{"formula": "Ni2Mo5V", "sg": "P-4m2", "xc": "DFT-PBEsol", "volume [Å³ per atom]": 13.8}